Calculated properties

We ran PBEsol (partly with r²SCAN force constants) + T-matrix and Boltzmann transport on a Hf substitutional on Al (Hf_Al) in alpha-Al2O3 (charge state -1, free-carrier scattering neglected, defect concentration 1 × 10²⁰ cm⁻³, directionally averaged) (remark: the same calculation in r2SCAN missed its lab check on dopants that give free carriers; the defect's scattering is probably a little low; may not be converged in the phonon mesh) and found that its lattice contribution to the thermal conductivity at 200 K is 31.4 W/m·K, its lattice contribution to the thermal conductivity at 400 K is 17.2 W/m·K and its lattice contribution to the thermal conductivity at 600 K is 12.3 W/m·K.